Calculated properties

Within rSCAN, a V_Ru^0 center in CaRuB in P4/nmm (24-atom cell, μi = μi(pure element)) (remark: doubtful: it includes the strain energy of another functional's geometry) is found to have an E_f of 2.79 eV.
A neutral Mg vacancy in CaMg2Rh in Cmcm (32-atom cell) was studied in r²SCAN, where its average outward displacement of the defect's nearest neighbors equals -0.023 Å and its maximum change in position of a host atom equals 0.159 Å.
the MgHf2O5 (010) surface in Cmcm (film 10.3 angstroms in thickness) was studied in r²SCAN, where its calculated band gap equals 4.03 eV.
Within HSE, a Pt_In center in InBi in P4/nmm (1 of 16 replaced) is found to have a DOS near EF (about ±0.4 eV) of 0.345 states/eV per atom.
IrPt2CuAl8 in C222 was studied in HSE, where its DOS near EF (about ±0.4 eV) equals 0.347 states/eV per atom.
Within r²SCAN, a V_N^0 center (site 4 of 4) in ordered Zr0.875Ti0.125N in P4/mmm (periodic cell with 32 atoms) is found to have an average outward displacement of the defect's nearest neighbors of 0.018 Å and a maximum change in position of a host atom of 0.027 Å.
Te substituting for Sb (site 1 of 3) in Al8P2As3Sb3 in Cm (1 in 12) was studied in rev-vdW-DF2 (remark: doubtful: it includes the strain energy of another functional's geometry), where its substitutional energy equals 0.06 eV.
A Ta_Nb^0 center in TiTa2NbC4 in P4/mmm (32-atom cell, μi = μi(pure element)) was studied in r²SCAN, where its E_f equals -0.12 eV.
A neutral Sc vacancy in ScMoO4F in C2/m (28-atom cell, from the pure elements) was studied in GGA-PBEsol (remark: doubtful: the cell isn't fully relaxed), where its E_f equals 16.33 eV.
the WMo2Ge6 (010) surface in Immm (film 8.2 angstroms in thickness) was studied in HSEsol, where its calculated band gap equals 0.00 eV.
Within r²SCAN, the BaScCuTe3 (010) surface in P21/m (film 8.5 angstroms in thickness) is found to have a conduction band minimum below the vacuum level of 3.26 eV.
Within r²SCAN, the Li2Ba2SbBi (11-20) surface in P-6m2 (film 12.3 angstroms in thickness) is found to have a surface energy per unit area of 0.68 J/m².